CoMnP (Pnma) was studied in PBEsol, where its density of electronic states g(E) within roughly 0.4 eV on either side of the Fermi level equals 0.522 states/eV per atom, its electron spin polarization in an energy window around EF equals -18.11 % and its largest local spin magnetic moment μ_spin equals 2.607 μ_B.

A (110) film of NaBi (about 7 Å thick ({100} on the underlying cubic axes), with Pb for the outermost Na) was studied in LDA, where its E_vac − EF equals 4.26 eV.